Calculated properties

MnFe6Ge6(10-11) surface (P6/mmm), 11.3 Å film / r²SCAN (remark: doubtful) / surface energy γ 1.30 J m-2
Sc4Pt2Ag(10-11) surface (R-3m), 11.8 Å film / GGA-PBEsol / density of states within about 0.2 eV of the Fermi energy 0.910 states/eV per atom
HfO2(101) surface (P42/nmc), 5.8 Å film / r²SCAN / surface energy γ 1.28 J m-2
ZnInNO (Pmc21), (010) surface, 5.8 Å film / TM (remark: doubtful: the cells may differ in a second way, such as a distortion that only some of them made, so their differences needn't come from the stated change) / electron affinity 4.50 eV
NbMo2Al8, slab cut parallel to the (100) plane, about 14 Å thick (on the ordered crystal's own axes) / GGA-PBEsol / WF 3.97 eV
Mo6PtAg (Pm-3), gold atom occupying a platinum lattice site (Au_Pt), 1 in 4 / BEEF-vdW / density of states within about 0.4 eV of the Fermi energy 0.939 states/eV per atom
LiCeCu2P2, slab cut parallel to the (11-20) plane, about 8 Å thick / HSE (remark: doubtful) / computed energy band gap 0.34 eV
Ag2HgSnSe2Te2 (C2), lead atom occupying a silver lattice site (Pb_Ag), 1 in 8 / r2SCAN+SOC (remark: doubtful: it includes the strain energy of another functional's geometry) / substitution energy E_sub 0.32 eV
TaTi3Si4 (Cmc21) / HSE12s+SOC / density of states within about 0.4 eV of the Fermi energy 0.364 states/eV per atom / TiSi–TaSi mixing energy (Pnma endmembers as reference) -19.12 meV atom⁻¹
Ba2Pt2In (C2/c) / HSE / computed energy band gap 0.00 eV
Cu2Al2S3Te (C2), phosphorus atom occupying a sulfur lattice site (P_S) (site 1 of 2), 1 in 12 / HSE (remark: doubtful) / net magnetic moment of the simulation cell (spin only) 1 Bohr magnetons
Ga2Al3N3P2 (R3m), magnesium atom occupying an aluminum lattice site (Mg_Al) (next to 1 N), 1 in 12 / HSE / density of states within about 0.4 eV of the Fermi energy 0.069 states/eV per atom
Ba2CdH6 (I4/mmm), neutral hydrogen-site vacancy (V_H) (2-fold site), 36-atom cell / mBEEF / computed energy gap between occupied and unoccupied states 0.065 eV
Ba4Si2Te5S3 (P1) / HSE (remark: doubtful: it includes the strain energy of another functional's geometry) / Ba2SiS4–Ba2SiTe4 mixing energy (Ama2 endmembers as reference) -18.00 meV atom⁻¹
Pd3CuGa2(110) surface (P4/mmm), 8.8 Å film / HSE (remark: doubtful: it includes the strain energy of another functional's geometry) / surface energy γ 1.03 J m-2
Nb3Al2C (P4132), lead atom occupying a niobium lattice site (Pb_Nb), 1 in 24 / r2SCAN+rVV10 (remark: doubtful: it includes the strain energy of another functional's geometry) / substitution energy E_sub 4.62 eV
Sr2CdAsSb (Cmc21), tin atom occupying an antimony lattice site (Sn_Sb), 1 in 6 / r²SCAN (remark: doubtful) / substitution energy E_sub 1.52 eV
MgHf3N4 (Pm-3m), neutral N vacancy (next to 4 Hf and 2 Mg), 32-atom cell, from the pure elements / HSE (remark: doubtful: it includes the strain energy of another functional's geometry) / E_form 4.12 eV
RbBrCl2 (R-3m), iodine atom occupying a bromine lattice site (I_Br), 1 in 12 / SCAN+rVV10 (remark: doubtful: it includes the strain energy of another functional's geometry) / substitution energy E_sub -0.20 eV
GdGa2 (P6/mmm), (11-20) surface, 4.2 Å film / HSE / net magnetic moment μ 2.51 Bohr magnetons per atom
BaNb7O9 (P4/mmm), Na substituting for Nb (site 1 of 3), 1 in 14 / HSE / density of states within about 0.4 eV of the Fermi energy 0.126 states/eV per atom
Ru3PtNi3Ge4 (P3m1), neutral ruthenium-on-germanium antisite (Ru_Ge) (8-fold site), 33-atom cell, from the pure elements / AM05 (remark: doubtful: it includes the strain energy of another functional's geometry) / E_form 2.01 eV
Ta2NbWC3(11-20) surface (R3m), 7.7 Å film / HSE / WF 3.96 eV
AgAuTe (C2/m), cobalt atom occupying a silver lattice site (Co_Ag), 1 in 8 / HSE / net magnetic moment of the simulation cell (spin only) 1.784 Bohr magnetons / largest on-site spin moment 1.834 Bohr magnetons
MoFe2Al(110) surface (Fm-3m), 4.1 Å film / GGA-PBEsol (remark: not the ground state) / net magnetic moment μ 0.00 Bohr magnetons per atom
Ti4Co5Cu (P4/mmm) / EAM (force field) (remark: doubtful: it relaxed to a cell whose proportions differ from the given one's by over 8%) / lowest ω_opt(Γ) (< 0 if imaginary) 78.81 cm⁻¹
anti-ThCr2Si2-type La2BiO2, fluorine atom occupying an oxygen lattice site (F_O), 1 in 10 / r²SCAN / lattice constant a 4.091 Å / cell length c 13.99 Å / mean distance between the dopant and its 4 nearest neighbours 2.502 Å / volume change per atom -1.047 %
Ti2Pd2In, slab cut parallel to the (100) plane, about 11 Å thick (on the ordered crystal's own axes), with Cu for the outermost Pd / r²SCAN / near-E_F spin polarization 13.60 % / largest on-site spin moment 1.173 Bohr magnetons
MgHN (Ama2), (110) surface, 5.3 Å film / r²SCAN / computed energy band gap 2.17 eV
TiTaGe(001) surface (I4/mmm), 7.1 Å film / LDA (remark: doubtful: it includes the strain energy of another functional's geometry) / surface energy γ 1.55 J m-2
Y2TaPd9 (P4/mmm), neutral palladium-site vacancy (V_Pd) (site 4 of 4), 24-atom cell / r²SCAN / density of states within about 0.4 eV of the Fermi energy 0.202 states/eV per atom
Ag10Cu3Au (Pm) / EAM (force field) / bulk modulus B_0 112 GPa